L12 InAg₃, (111) surface plane, 9.8 Å thin film / LDA (VWN) / mean density of states in a window of roughly ±0.2 eV centred on E_F: 0.416 states/eV per atom
3R-NbS2 [R3m] / PBE+D3(BJ) / mean density of states in a window of roughly ±0.2 eV centred on E_F: 0.858 states/eV per atom / average Fermi velocity: 2.486 10⁵ m/s
NiFe [P-6m2] / DFT (PBE) / mean density of states in a window of roughly ±0.2 eV centred on E_F: 0.931 states/eV per atom / average Fermi velocity: 3.202 10⁵ m/s / degree of spin polarisation around E_F: -39.21 % / maximum site-projected spin moment: 2.317 μB; vs measured: Fe0.5Ni0.5 (alloy, Fm-3m): ordered moment = 2.6 μB (for Fe, neutron diffraction and magnetometry)
Pd₂GdP₂ [I4/mmm], (100) surface plane, 4.1 Å thin film / DFT (PBE) (remark: doubtful) / mean density of states in a window of roughly ±0.2 eV centred on E_F: 0.555 states/eV per atom / degree of spin polarisation around E_F: -29.73 %
delta′-NbN [P63/mmc], (10-10) surface, 7.7 Å film / r²SCAN+rVV10 / mean density of states in a window of roughly ±0.2 eV centred on E_F: 0.430 states/eV per atom
Ag₂Mg [Immm], (001) surface plane, 17.7 Å thin film / PBE+SOC / mean density of states in a window of roughly ±0.2 eV centred on E_F: 0.300 states/eV per atom
merenskyite (PdTe₂), (112̄0) surface plane, 4.0 Å thin film / r2SCAN meta-GGA / mean density of states in a window of roughly ±0.2 eV centred on E_F: 0.482 states/eV per atom
TiHfC₂ [P4/mmm] / DFT (PBEsol) / mean density of states in a window of roughly ±0.2 eV centred on E_F: 0.151 states/eV per atom / average Fermi velocity: 5.316 10⁵ m/s / Hill-averaged shear modulus G_H: 183.1 GPa / Hill-averaged Young's modulus: 441.1 GPa / elastic tensor component C11: 486.5 GPa / elastic tensor component C12: 151.9 GPa
Al₆NbTa [C2/m], (010) surface plane, 5.8 Å thin film / DFT (PBE) / mean density of states in a window of roughly ±0.2 eV centred on E_F: 0.697 states/eV per atom
Cr2MoS6 [C2/m], sheet, 2 layers / rev-vdW-DF2 / mean density of states in a window of roughly ±0.2 eV centred on E_F: 0.571 states/eV per atom / degree of spin polarisation around E_F: 41.35 % / maximum site-projected spin moment: 1.370 μB
Ni2GaAl2 [P3m1], (11-20) surface, 6.0 Å film / DFT (PBEsol) (remark: doubtful) / mean density of states in a window of roughly ±0.2 eV centred on E_F: 0.486 states/eV per atom
CuO [P4₂/mmc], (101) surface plane, 12.6 Å thin film / DFT (PBEsol) / mean density of states in a window of roughly ±0.2 eV centred on E_F: 0.590 states/eV per atom